Crystal & Space group & Theory & Remark & Result \\
\hline
In$_{2}$NbVO$_{8}$ (indium niobium vanadium oxide) & P2 & WC & doubtful & directional harmonic mean hole mass ⟨1/m$_{h}$*⟩⁻¹ 2.048 m0 \\
AlGaTa$_{2}$O$_{8}$ (aluminum gallium tantalum oxide) & Cm & vdW-DF-cx+U & doubtful & directional harmonic mean hole mass ⟨1/m$_{h}$*⟩⁻¹ 2.885 m0 \\
Cs2KTl3I6 & Cm & DFT (r2SCAN) & - & directional harmonic mean hole mass ⟨1/m$_{h}$*⟩⁻¹ 2.043 m0; highest Gamma-point phonon wavenumber of the calculated cell 95.28 cm^-1; energy relative to the composition-weighted average of KTlI$_{2}$ and CsTlI$_{2}$ in their R3m forms 3.744 meV atom⁻¹ \\
Ba$_{2}$SrCdS$_{4}$ (barium strontium cadmium sulfide) & Cmmm & mTASK & doubtful & directional harmonic mean hole mass ⟨1/m$_{h}$*⟩⁻¹ 0.669 m0 \\
KInF$_{2}$Cl$_{2}$ & P4/mmm & DFT (PBEsol) & - & directional harmonic mean hole mass ⟨1/m$_{h}$*⟩⁻¹ 0.801 m0; G$_{VRH}$ 13.42 GPa; VRH Young's modulus 36.42 GPa; elastic stiffness coefficient c$_{11}$ 117.1 GPa; elastic stiffness coefficient c$_{12}$ 7.29 GPa \\
Hg$_{3}$Pb$_{2}$Se$_{5}$ (mercury lead selenide) & R3m & DFT (r2SCAN) & doubtful: the gap is so narrow that the bands may be inverted & directional harmonic mean hole mass ⟨1/m$_{h}$*⟩⁻¹ 0.136 m0 \\
CdB$_{2}$O$_{4}$ & Cccm & DFT (LDA) & doubtful & directional harmonic mean hole mass ⟨1/m$_{h}$*⟩⁻¹ 1.628 m0 \\
Mg2AsN3 & Cmc21 & rMGGAC & - & directional harmonic mean hole mass ⟨1/m$_{h}$*⟩⁻¹ 1.326 m0 \\
RbKBaSnI$_{6}$ & R3 & rev-vdW-DF2 & - & directional harmonic mean hole mass ⟨1/m$_{h}$*⟩⁻¹ 1.609 m0; energy relative to the composition-weighted average of K$_{2}$BaSnI$_{6}$ and Rb$_{2}$BaSnI$_{6}$ in their R3 forms 1.974 meV atom⁻¹ \\
CaMgSbH & P4/nmm & DFT (r2SCAN) & - & directional harmonic mean hole mass ⟨1/m$_{h}$*⟩⁻¹ 0.459 m0 \\
SrAg$_{2}$Te$_{2}$ (strontium silver telluride) & I4/mmm & MN15-L & - & directional harmonic mean hole mass ⟨1/m$_{h}$*⟩⁻¹ 0.457 m0 \\
LiYTe$_{2}$ (lithium yttrium telluride) & P$\bar{3}$m1 & DFT (r2SCAN) & - & directional harmonic mean hole mass ⟨1/m$_{h}$*⟩⁻¹ 0.346 m0 \\
Mg$_{2}$PdO$_{4}$ (magnesium palladium oxide) & Cmmm & DFT (r2SCAN) & - & directional harmonic mean hole mass ⟨1/m$_{h}$*⟩⁻¹ 1.913 m0 \\
Zr$_{3}$Si$_{3}$N$_{8}$ & R$\bar{3}$m & TASK & - & directional harmonic mean hole mass ⟨1/m$_{h}$*⟩⁻¹ 0.572 m0 \\
BaCdMgTe$_{3}$ (barium cadmium magnesium telluride) & Cmcm & r²SCAN+D3(BJ)-ATM & - & directional harmonic mean hole mass ⟨1/m$_{h}$*⟩⁻¹ 0.608 m0 \\
barium tetrafluorostannate & P4/mmm, no. 123 & MS1 & - & directional harmonic mean hole mass ⟨1/m$_{h}$*⟩⁻¹ 1.927 m0 \\
Cd2PbS2Te & Imm2 & WC & - & directional harmonic mean hole mass ⟨1/m$_{h}$*⟩⁻¹ 0.810 m0 \\
Na$_{2}$CdS$_{2}$ (sodium cadmium sulfide) & P3m1 & BLYP & - & directional harmonic mean hole mass ⟨1/m$_{h}$*⟩⁻¹ 0.493 m0 \\
Cs$_{2}$SnHgBr$_{6}$ (cesium tin mercury bromide) & R$\bar{3}$ & mTASK & - & directional harmonic mean hole mass ⟨1/m$_{h}$*⟩⁻¹ 0.452 m0 \\
Ga5NPAs3 & Cm & DFT (r2SCAN) & doubtful: the gap is so narrow that the bands may be inverted & directional harmonic mean hole mass ⟨1/m$_{h}$*⟩⁻¹ 0.096 m0 \\
Y2SSe2 & Immm & DFT (PBEsol) & - & directional harmonic mean hole mass ⟨1/m$_{h}$*⟩⁻¹ 0.385 m0; G$_{VRH}$ 26.03 GPa; VRH Young's modulus 65.99 GPa; isotropic Poisson ratio (VRH) 0.268; longitudinal wave speed c$_{L}$ in a polycrystal 4.245 km s⁻¹ \\
Y$_{2}$ZnGeN$_{4}$ & I$\bar{4}$ & TASK & doubtful & directional harmonic mean hole mass ⟨1/m$_{h}$*⟩⁻¹ 2.335 m0 \\
CoSr2I6 & C2/m & DFT (r2SCAN) & - & directional harmonic mean hole mass ⟨1/m$_{h}$*⟩⁻¹ 1.497 m0; maximum spin magnetic moment on a single atom 2.556 Bohr magnetons \\
InAl$_{3}$P$_{2}$Sb$_{2}$ & Cmm2 & mBJ & - & directional harmonic mean hole mass ⟨1/m$_{h}$*⟩⁻¹ 0.278 m0 \\